Q: What does GGA-PBEsol give for P substituting for N (next to 4 Ti and 2 W) in Ti2W2N3 (space group I4/mmm) (1 in 15)?
A: The substitutional energy is 4.24 eV.

Q: What does PET-MAD-S 1.6 (machine-learned potential) give for bismuth at the silicon position (site 2 of 2) in AuSiAs (space group P1) (substitution level 1/12)?
A: The substitutional energy is 0.84 eV.

Task: estimate the r²SCAN result for hafnium at the yttrium position in CaY2O4 (calcium yttrium oxide) (space group Cmcm) (substitution level 1/8) (remark: doubtful).
Answer: substitutional energy 1.19 eV

Q: What does GGA-PBEsol give for fluorine at the chlorine position (next to 1 Ag) in Cs2AgAuCl6 (cesium silver gold chloride) (space group I4/mmm) (substitution level 1/24)?
A: The substitutional energy is -0.94 eV.

Task: estimate the HSE result for bismuth at the silicon position (next to 1 Rh, 1 Si and 7 Y) in Y3RhSi3 (yttrium rhodium silicide) (space group P-1) (substitution level 1/12).
Answer: substitutional energy 0.55 eV

Task: estimate the OFR2 result for zirconium at the indium position in hexagonal gadolinium indate (substitution level 1/6) (remark: doubtful: it includes the strain energy of another functional's geometry).
Answer: substitutional energy -3.92 eV

Q: What does MACE-MPA-0 (machine-learned potential) give for sulfur at the nitrogen position (site 1 of 6) in Sn2GeSi3N8 (space group Cm) (substitution level 1/16)?
A: The substitutional energy is 1.58 eV.

Q: What does PET-MAD-S 1.6 (machine-learned potential) give for tantalum at the hafnium position in Sr-Hf-Ir-Al compound SrHfIr2Al (space group I-4m2) (substitution level 1/5)?
A: The substitutional energy is 0.39 eV.